With ωB97M-V without VV10//ωB97X-D3(BJ), we obtain for gaseous Si(CH2Ph)(OMe)3 (name: (benzyl)trimethoxysilane) a dipole moment of 1.16 D. With PBE0-D3(BJ), we obtain for gaseous Ti(C5Me5)(NEtMe)3 a dipole moment of 0.78 D, a HOMO energy level of -5.12 eV, a computed energy difference between the LUMO and the HOMO of 4.43 eV, a ZPE of 1458.1 kJ/mol, a standard absolute molar entropy, 298 K of 785 J/(mol K) and a calculated harmonic wavenumber of the strongest IR absorption band of 2972 cm⁻¹. With ωB97M-V without VV10//ωB97X-D3(BJ), we obtain for gaseous Zr(OiPr)2 (name: diisopropoxozirconium) (remark: a ground state's spin is unsure; spin-contaminated) a dipole moment of 2.11 D. With ωB97M-V without VV10//ωB97X-D3(BJ), we obtain for gaseous Zn(tBu)2 (name: bis(tert-butyl)zinc) a dipole moment of 0.00 D. Calculations on gaseous AlCl3(py) (py: pyridine) with PBE0-D3(BJ) yield a dipole moment of 8.88 D, a HOMO energy level of -8.25 eV, a computed energy difference between the LUMO and the HOMO of 5.63 eV, a ZPE of 254.1 kJ/mol, a standard absolute molar entropy, 298 K of 439 J/(mol K) and a calculated harmonic wavenumber of the strongest IR absorption band of 558 cm⁻¹. Calculations on gaseous AlHMe2 (name: hydridodimethylaluminium (DMAH)) with ωB97M-V without VV10//ωB97X-D3(BJ) yield a dipole moment of 0.64 D. Calculations on a free pair of neutral cobalt and iodine atoms (lowest electronic state found, positive if the I end is positive) with scalar-relativistic r2SCAN yield a dipole moment function μ(R) at R = 1.3 Å of -0.69 D, a dipole moment function μ(R) at R = 1.4 Å of -1.19 D, a dipole moment function μ(R) at R = 1.5 Å of -1.51 D, a dipole moment function μ(R) at R = 1.6 Å of -2.12 D, a dipole moment function μ(R) at R = 1.8 Å of -2.60 D and a dipole moment function μ(R) at R = 2 Å of -3.10 D. With PBE0-D3(BJ), we obtain for gaseous AsEt3 a dipole moment of 1.09 D, a HOMO energy level of -6.38 eV, a computed energy difference between the LUMO and the HOMO of 6.25 eV, a ZPE of 517.4 kJ/mol, a standard absolute molar entropy, 298 K of 426 J/(mol K) and a calculated harmonic wavenumber of the strongest IR absorption band of 3044 cm⁻¹.